DFT results

Within r²SCAN-D4/SMD//B3LYP-D4, aqueous-phase scission of the tin–oxygen bond in Sn(OH)3-OSn(OH)3 (a molecular model for SnO2) by the HF2⁻ ion (extra explicit waters: 3, etchant: 1 M, path: new group binds to the metal first) (remark: this method missed its lab check; includes the metal's uptake of water; the metal may hold too few waters; forms with a further bridge, which can be much lower, were left out) is found to have a relative Gibbs energy of the post-reaction complex (25 °C, separated reactants as zero) of -117.9 kJ mol⁻¹.
Within ωB97M-V//ωB97X-D3(BJ), the gas-phase dissociation CH3C≡CH → C2H + CH3 (parent molecule: propyne) (remark: not checked against measurements) is found to have a BDE at 0 K of 5.58 eV.
The reaction N-H* + SiMe3Cl → N-SiMe2Cl* + CH4 (first ligand exchange) on beta-Si3N4 (0001) surface, 6.0 NH2/nm² + 6.0 NH/nm² (surface supercell of 1.50 nm²) was studied in HSE06-D3(BJ)//r²SCAN+rVV10 (remark: r2SCAN+rVV10 missed its lab check on barriers; a higher saddle may lie on the way), where its ΔE‡ (from the adsorbed state) equals 2.22 eV, its transition state energy with respect to the isolated reactants equals 1.71 eV, its reverse reaction barrier relative to the adsorbed product state equals 3.07 eV and its overall kinetic barrier for reaction and desorption (largest cumulative climb between any state and a later one) equals 2.22 eV.
H_{i}-O_{As} in zinc-blende AlAs in F-43m (charge 0, Cs symmetry, local vibrational mode: the highest of 10 found about its light atoms, mainly a stretch of Al-H) was studied in r2SCAN (remark: further local modes may be missing; rough, as the stretch pulls hard on its neighbours), where its ν_harm equals 1618 cm-1, its harmonic vibrational frequency (64-site supercell, single k-point) equals 1627 cm-1 and its harmonic frequency with the defect's H replaced by D equals 1155 cm-1.
An O atom (bonded to 1 Ga and 2 Zn; 2.88 Å from the defect) at interstitial H (charge -1; as a hydroxyl; nearest metals Zn at 2.5 Å, Zn at 2.6 Å, In at 2.7 Å, Ga at 3.0 Å and Zn at 3.0 Å) in amorphous indium gallium zinc oxide with an atomic ratio of In:Ga:Zn = 1:3:6 was studied in r2SCAN (remark: such values missed their lab check; a learned potential made the glass; it may ionize in a larger cell; metals trap two of the electrons, and in HSE06 such forms are almost never as stable as charge +1; includes a lasting rearrangement of the glass), where its ¹⁷O C_Q equals 3.93 MHz and its EFG tensor asymmetry equals 0.68.
Within HSE06 on r²SCAN geometries, an O atom (bonded to 3 In and 1 Zn at 2.01 to 2.27 Å) in amorphous indium gallium zinc oxide with an atomic ratio of In:Ga:Zn = 1:1:2 (defect-free, melt-quenched sample 3) (remark: such values missed their lab check; a learned potential made the glass) is found to have a ¹⁷O C_Q of -1.82 MHz.
the gas-phase dissociative electron attachment e⁻ + PH(tBu) → PH⁻ + tBu was studied in B2GP-PLYP-D3(BJ)//ωB97X-D3(BJ) (remark: not checked against measurements), where its thermodynamic threshold energy at 0 K equals 1.63 eV.
Within PBEsol (partly with r²SCAN force constants) + T-matrix and Boltzmann transport, Hf_{In} in cubic InP in F-43m (q = +1, n_def = 1 × 10²⁰ cm⁻³, no scattering by free carriers) (remark: the same calculation in r2SCAN missed its lab check on dopants that give free carriers; the defect's scattering is probably a little low) is found to have a mean phonon-defect scattering rate at 0.5 THz (force-constant perturbation only) of 0.073 ns⁻¹, a mean phonon-defect scattering rate at 1 THz (force-constant perturbation only) of 2.2 ns⁻¹, a mean phonon-defect scattering rate at 1.5 THz (force-constant perturbation only) of 28 ns⁻¹, a mean phonon-defect scattering rate at 2 THz (force-constant perturbation only) of 46 ns⁻¹ and a mean phonon-defect scattering rate at 3 THz (force-constant perturbation only) of 2.7 ns⁻¹.
Within B3LYP-D4/C-PCM, the first transition state in the aqueous cleavage of the Ge-Si bond of GeH-Si at a corner of a ten-atom cage cut from silicon and capped with H, as on a (111) face, with Si elsewhere (a cluster model of SiGe) by F⁻ (3 further explicit waters, etchant at 1 mol/L, direct path with no adduct; at this point: Ge-F forms, Ge-O forms and Ge-Si breaks) is found to have a distance between the central Ge and the leaving Si of 4.222 Å and an imaginary frequency (absolute value) of 58 cm-1.
A Br atom (in Br4Hf; bonded to Hf, and to W of the surface; one of 2 alike) of reacted HfBr4 (split into Br2Hf (on W) and 2 × Br (on W)) on bare W(110) (coverage 0.88 per nm²) was studied in r²SCAN+rVV10 (remark: other products may be lower), where its length of the Br–Hf bond equals 2.60 Å, its interatomic distance of the Br-W bond (adsorbate to substrate) equals 2.77 Å and its vertical position with respect to the top non-H surface atom prior to adsorption equals 2.8 Å.
neutral THF loss from gaseous ZnCl2(thf) upon electron attachment to give ZnCl2⁻ (thf: tetrahydrofuran) was studied in r²SCAN-D4//ωB97X-D3(BJ) (remark: not checked against measurements), where its thermodynamic threshold energy at 0 K equals -0.41 eV.
CuI on Al-terminated θ-CuAl2(001) was studied in RPBE//rev-vdW-DF2 (remark: the same calculation in rev-vdW-DF2 missed its lab check on binding energies), where its harmonic ΔG_ads at 200 °C, 10 Pa equals -1.34 eV, its harmonic ΔG_ads at 300 °C, 10 Pa equals -1.10 eV and its harmonic ΔG_ads at 400 °C, 10 Pa equals -0.86 eV.
The reaction [C4H9S]* + MoCl5 → Cl* + [C4H9S]MoCl4 at a full inhibitor layer of butanethiol (bound by BuSH + OH* → C4H9S* + H2O; 5.7 per nm²) on wz-CoO(0001) with 5.7 bridging OH nm⁻², as a model of the native oxide on cobalt (in-plane cell area 1.40 nm², pressure of the gas 10 Pa) was studied in transition-state theory on HSE06-D3(BJ)//r²SCAN+rVV10 (remark: not checked against measurements; a higher saddle may lie on the way; from a constrained structure, not a true saddle; in the adsorbed product the ligand only bridges to the surface; its electronic state is in doubt; other bonds change too; the separated products may be too high; with estimated vibrations), where its log10 of net reaction events per site per second at 250 °C, disregarding competing reactions equals -15.1, its log10 of net reaction events per site per second at 400 °C, disregarding competing reactions equals -11.8 and its log10 of net reaction events per site per second at 550 °C, disregarding competing reactions equals -9.7.
Within r²SCAN+rVV10, the reaction Zr(CH3)2* + 2 F* → ZrF2(CH3)2(g) at the added Zr atom (originally bonded to 6 F) on β-ZrF4(100) with one added ZrF4 unit (1.54 nm² cell) (remark: not checked against measurements) is found to have a desorption energy (E_des) of the etch product of 2.08 eV.
Within rev-vdW-DF2 on r²SCAN+rVV10 geometries, one NO molecule in hydrogenated amorphous silicon, with 10% H (modelled as H12Si108) (at one cell's lowest site, centred 2.51 Å from the nearest atom of the undisturbed glass, closest contact N to H 2.36 Å) (remark: not checked against measurements; a learned potential made the glass; the search can miss sites where the gas takes an electron or reacts; for the intact gas, which may also react with the glass) is found to have a solution energy E_sol (gas-phase reference, negative = bound) of -0.29 eV.
Ta(CH3)2(NH3)Cl2* dissociation into Ta(CH3)2Cl2* + NH3* on the nitrogen-terminated (10-11) surface of ε-TaN was studied in optB88-vdW//rev-vdW-DF2 (remark: the same calculation in rev-vdW-DF2 missed its lab check; a stray imaginary mode, so a lower structure may lie near), where its Ea from the adsorbed reactant equals 0.90 eV.
The reaction Si-O + HCl → Si-Cl + H-O of one molecule with one Si-O bond in porous OSG low-k dielectric (SiCOH) with Si:CH3 = 3:2 (represented by Si27C18O45H54) (reactant complex at a single typical site: bond length 1.62 Å, Si under attack with 3 O and 1 C neighbors, departing O with 2 Si neighbors and a bond angle of 150°) was studied in r²SCAN+rVV10 (remark: the glass is a bond-switching model), where its net charge on the attacked Si by Bader partitioning equals 3.16 e, its net Bader charge on the departing O equals -1.64 e, its atoms-in-molecules (AIM) net charge of the molecule's chlorine equals -0.38 e and its Bader charge on the transferred H atom equals 0.36 e.
Within scalar-relativistic r²SCAN, an isolated system of one neutral antimony atom and one neutral tantalum atom (lowest electronic state found, relative to the separated-atom limit) (remark: not checked against measurements; lacks spin-orbit coupling, which matters here) is found to have a two-body interaction energy at 1.8 Å separation of 8.017 eV, a two-body interaction energy at 2 Å separation of 0.890 eV, a two-body interaction energy at 2.2 Å separation of -2.099 eV and a two-body interaction energy at 2.4 Å separation of -2.999 eV.
A C atom (bonded to 3 H and Al, and to Ti of the surface; one of 3 alike) of intact adsorbed AlMe3 on pristine C54 TiSi2(001) (surface concentration Γ = 0.64 nm⁻²) was studied in PBEsol ΔSCF on r²SCAN+rVV10 geometries (remark: not checked against measurements; the thin slab distorts; the surface is metastable, as it has a lower form; a bond of the surface opens), where its shift in C 1s binding energy from that of C bonded to 3 H and Al in gaseous trimethylaluminum (TMA), after adding the surface's pre-adsorption work function equals -1.54 eV.
The reaction Hf(NMe2)4 → HfC8H24N4(H)* (in which the surface's O-H bond parts, with what it took from the surface in brackets; Hf(NMe2)4 = tetrakis(dimethylamido)hafnium) at a full inhibitor layer of 3-hexyne (bound by hexyne + H* → C6H11*; 2.5 per nm²) on a-HfO2 (6.7 OH/nm²) (supercell area of 1.19 nm²) was studied in r²SCAN+rVV10 (remark: not checked against measurements; a product has no bond to the surface, and might desorb; one patch of a glass that a learned potential made), where its energy change of reaction from isolated reactants to adsorbed products equals -0.41 eV.
the gas-phase ion-pair formation e⁻ + SiHEt3 → SiHEt2⁺ + C2H5⁻ + e⁻ was studied in PBE0-D3(BJ)//ωB97X-D3(BJ) (remark: not checked against measurements), where its thermodynamic threshold energy at 0 K equals 10.44 eV.
Within RPBE//rev-vdW-DF2, the Langmuir–Hinshelwood step Al(CH3)(a) + H(a) → Al(a) + CH4(a) on the (111) face of Cu (remark: this method puts whole depositions too far uphill) is found to have a reaction energy with each species adsorbed separately of 0.44 eV.
Within r²SCAN+rVV10, a freestanding Hf0.5Zr0.5O2 membrane with (010) faces and 6 cation layers, derived from the antipolar orthorhombic Pbca polymorph (indices defined for lattice constants 10.0, 5.2, 5.1 Å, hafnium and zirconium occupying alternate planes, nothing adsorbed) (remark: the same calculation in HSE06 missed its lab check; the k-mesh can miss a band edge) is found to have an ionisation potential from the bulk valence band maximum at the higher-vacuum-level face of 9.11 eV and an IE from the bulk valence band edge (lower-E_vac face) of 8.21 eV.
Within binary-encounter-Bethe (BEB) theory on Hartree-Fock orbitals with an ωB97M-V threshold, gaseous Cu(acac)(NH3) (name: (acetylacetonato)(ammine)copper) (remark: not checked against measurements; its ionization threshold is unsure; Hartree-Fock's electronic state may differ from DFT's) is found to have a total electron-impact ionization cross section at 8 eV of 0.253 Å², a total electron-impact ionization cross section at 10 eV of 0.825 Å², a total electron-impact ionization cross section at 12 eV of 1.44 Å², a total electron-impact ionization cross section at 15 eV of 2.78 Å², a total electron-impact ionization cross section at 20 eV of 6.33 Å² and a total electron-impact ionization cross section at 30 eV of 12.3 Å².